DFT results

An O atom (bonded to 2 In, 1 Ga and 1 Zn; to 2 In and 1 Ga without the defect; 3.02 Å from the defect) at interstitial H (charge -1; as a hydroxyl; nearest metals Zn at 2.4 Å, Ga at 2.5 Å, In at 2.6 Å, In at 2.7 Å and Zn at 3.0 Å) in amorphous InGaZnO4 (cooled at 3 K/ps) was studied in HSE06 on r2SCAN geometries (remark: such values missed their lab check; a learned potential made the glass; it may ionize in a larger cell; metals trap two of the electrons, and in HSE06 such forms are almost never as stable as charge +1; includes a lasting rearrangement of the glass; the sign means little, as η is near 1), where its ¹⁷O quadrupolar coupling constant C_Q equals -2.33 MHz.